Simulation summary

Ti2TaNbO8 (No. 21) | DFT (PBEsol) | net spin moment 0.12 μB per atom